Simulation summary

compound, space group, system, functional, remark, result
WSeTe, -, "sheet, -0.5% biaxial strain in its plane", Stillinger-Weber (force field), without LO-TO splitting, highest zone-center phonon 343 cm⁻¹
HgBiS₂ (mercury bismuth sulfide), P3m1, -, PBE, without LO-TO splitting, highest zone-center phonon 270 cm⁻¹
CaSSbY, P4/mmm, -, rev-vdW-DF2, -, bulk modulus 59 GPa
Al4P3As, Cm, +1.2% biaxial strain in the (001) plane, PBE, without LO-TO splitting, highest zone-center phonon 414 cm⁻¹